MnO₃S (R-3), at 600 K by r2SCAN+U -> size of cubic forces relative to harmonic forces in per cent for classical thermal motion 20, % of heat-carrying phonon scattering from 4ph processes 14, percentage contribution of tunneling to thermal conductivity 42
Br₂NbS₂ (P-1), at 600 K by r2SCAN+rVV10 -> size of cubic forces relative to harmonic forces in per cent for classical thermal motion 21, % of heat-carrying phonon scattering from 4ph processes 9, percentage contribution of tunneling to thermal conductivity 6
NaCdPO4 (Pnma), at 600 K by DFT (r2SCAN) -> size of cubic forces relative to harmonic forces in per cent for classical thermal motion 20, % of heat-carrying phonon scattering from 4ph processes 16, percentage contribution of tunneling to thermal conductivity 30
As₂BaMg₂O₈ (R-3), at 300 K by DFT (r2SCAN) -> size of cubic forces relative to harmonic forces in per cent for classical thermal motion 15, % of heat-carrying phonon scattering from 4ph processes 9, percentage contribution of tunneling to thermal conductivity 10
BiKO₂ (C2/c), at 300 K by DFT (r2SCAN) -> size of cubic forces relative to harmonic forces in per cent for classical thermal motion 20, % of heat-carrying phonon scattering from 4ph processes 10, percentage contribution of tunneling to thermal conductivity 8
Al₂Ge₂O₇ (C2/c), at 300 K by DFT (r2SCAN) -> size of cubic forces relative to harmonic forces in per cent for classical thermal motion 14, % of heat-carrying phonon scattering from 4ph processes 11, percentage contribution of tunneling to thermal conductivity 5
Ca2V3O8 (C2/m), at 300 K by r2SCAN+U -> size of cubic forces relative to harmonic forces in per cent for classical thermal motion 15, % of heat-carrying phonon scattering from 4ph processes 5, percentage contribution of tunneling to thermal conductivity 10
Tl2CdGeTe4 (I-42m), at 300 K by r2SCAN+rVV10 -> size of cubic forces relative to harmonic forces in per cent for classical thermal motion 22, % of heat-carrying phonon scattering from 4ph processes 28, percentage contribution of tunneling to thermal conductivity 21
beta-C₂NiO₄, at 300 K by r2SCAN+U -> size of cubic forces relative to harmonic forces in per cent for classical thermal motion 12, % of heat-carrying phonon scattering from 4ph processes 11, percentage contribution of tunneling to thermal conductivity 3
CoTeO3 (Pnma), at 600 K by r2SCAN+U -> size of cubic forces relative to harmonic forces in per cent for classical thermal motion 21, % of heat-carrying phonon scattering from 4ph processes 13, percentage contribution of tunneling to thermal conductivity 29
FeO₄Y (I4₁/amd), at 600 K by r2SCAN+U -> size of cubic forces relative to harmonic forces in per cent for classical thermal motion 25, % of heat-carrying phonon scattering from 4ph processes 21, percentage contribution of tunneling to thermal conductivity 15
beta-FeSi₂, at 600 K by DFT (r2SCAN) -> size of cubic forces relative to harmonic forces in per cent for classical thermal motion 17, % of heat-carrying phonon scattering from 4ph processes 7, percentage contribution of tunneling to thermal conductivity 8
antifluorite ORb₂, at 300 K by r2SCAN+rVV10 -> size of cubic forces relative to harmonic forces in per cent for classical thermal motion 24, % of heat-carrying phonon scattering from 4ph processes 20, percentage contribution of tunneling to thermal conductivity 7
CdI2-type Se₂Zr, at 300 K by r2SCAN+rVV10 -> size of cubic forces relative to harmonic forces in per cent for classical thermal motion 18, % of heat-carrying phonon scattering from 4ph processes 7, percentage contribution of tunneling to thermal conductivity 1
hauerite (MnS2) (Pa-3), at 600 K by DFT (r2SCAN) -> size of cubic forces relative to harmonic forces in per cent for classical thermal motion 30, % of heat-carrying phonon scattering from 4ph processes 10, percentage contribution of tunneling to thermal conductivity 13
CaSb₂SrZn (Cmc2₁), at 600 K by r2SCAN+rVV10 -> size of cubic forces relative to harmonic forces in per cent for classical thermal motion 28, % of heat-carrying phonon scattering from 4ph processes 19, percentage contribution of tunneling to thermal conductivity 21